Calculated properties

Crystal, System, Functional, Remark, Oxygen 1s core-level binding energy minus its mean value in the film without defects [eV]
amorphous InGaZnO4 (cooled at 270 K/ps), "O atom (neighbours Ga at 1.87 Å (which has 4 O), Ga at 1.88 Å (4 O), In at 2.20 Å (6 O)), defect-free, quenched sample 2", r2SCAN ΔSCF, not checked against measurements; a learned potential made the glass, 0.18